Computed values

- SnPtS4 (space group C2/m), Cl substituting for S (next to 2 Pt and 1 Sn), 1 in 24: r²SCAN+D3(BJ) lattice constant a 12.85 Å, lattice constant b 3.609 Å, lattice constant c 6.233 Å, mean distance from the doped site to its 3 nearest neighbours 2.641 Å, change in volume per atom 0.026 %
- KYF4 (space group R-3m), (11-20) surface, 10.1 Å film: PBE0 ionization potential 9.53 eV